formula	space group	method	result
SnZn₄Ag₅	P4/mmm	r2SCAN	ε2^inter(3 eV) 7.8; ε2^inter(5 eV) 3.2
CaSc3Pd4	R-3m	r2SCAN	ε2^inter(0.5 eV) 42; ε2^inter(0.75 eV) 30; ε2^inter(1 eV) 30; ε2^inter(1.25 eV) 19; ε2^inter(1.5 eV) 10; ε2^inter(2 eV) 6.7
PbTh₇	Fm3̄m	r2SCAN	ε2^inter(3 eV) 13; ε2^inter(5 eV) 7.5
GaNiCaSi	R3m	r2SCAN	ε2^inter(3 eV) 8.2; ε2^inter(5 eV) 7.5
InIrSc₂	P4/mmm	r2SCAN	ε2^inter(3 eV) 12; ε2^inter(5 eV) 14
AlAg₂Pd₈	C2/m	r2SCAN	ε2^inter(0.5 eV) 78; ε2^inter(0.75 eV) 58; ε2^inter(1 eV) 46; ε2^inter(1.25 eV) 36; ε2^inter(1.5 eV) 28; ε2^inter(2 eV) 19
Co5Ir4	I4/mmm	r2SCAN	ε2^inter(3 eV) 17; ε2^inter(5 eV) 6.5
Ir₃Ru₂	C2/c	r2SCAN	ε2^inter(0.5 eV) 76; ε2^inter(0.75 eV) 48; ε2^inter(1 eV) 36; ε2^inter(1.25 eV) 43; ε2^inter(1.5 eV) 37; ε2^inter(2 eV) 36
AuCu₂Rh	P4/mmm	r2SCAN	ε2^inter(0.5 eV) 129; ε2^inter(0.75 eV) 66; ε2^inter(1 eV) 59; ε2^inter(1.25 eV) 33; ε2^inter(1.5 eV) 23; ε2^inter(2 eV) 19
AlGa₂Rh₃	P4/mmm	r2SCAN	ε2^inter(3 eV) 12; ε2^inter(5 eV) 5.0
NiMg₂LaSr	P4/mmm	r2SCAN	ε2^inter(0.5 eV) 31; ε2^inter(0.75 eV) 29; ε2^inter(1 eV) 26; ε2^inter(1.25 eV) 20; ε2^inter(1.5 eV) 15; ε2^inter(2 eV) 13
GaPtMn	P6̄m2	r2SCAN	ε2^inter(3 eV) 13; ε2^inter(5 eV) 9.3
Al₃Au₆Sr₂	R3̄c	r2SCAN	ε2^inter(3 eV) 9.4; ε2^inter(5 eV) 5.1
Sn₃Ru₂CoSc₃	P6̄2m	r2SCAN	ε2^inter(0.5 eV) 51; ε2^inter(0.75 eV) 23; ε2^inter(1 eV) 19; ε2^inter(1.25 eV) 23; ε2^inter(1.5 eV) 22; ε2^inter(2 eV) 18
Sn₃InNi	C2/m	r2SCAN	ε2^inter(3 eV) 16; ε2^inter(5 eV) 4.4
TiBa₂SeS₃	Immm	r2SCAN+rVV10	ε2^inter(3 eV) 4.2; ε2^inter(5 eV) 6.6